Computed values

r²SCAN linear response, Monte Carlo gives Fe10CaO16 (C2221, #20) a linear-response Curie temperature TC of 937 K.